Calculated properties

Formula	Space group	Case	Theory	Remark	Result
MgCdZnO3	C2/m	Ag at the Mg position, 1 in every 6 substituted	r2SCAN+rVV10	-	net μ_spin per cell 1 Bohr magnetons; largest atomic spin magnetic moment 0.430 Bohr magnetons
La2FeZnC	P4/mmm	Ni at the Zn position, 1 in every 6 substituted	AM05	doubtful	net μ_spin per cell 2.86 Bohr magnetons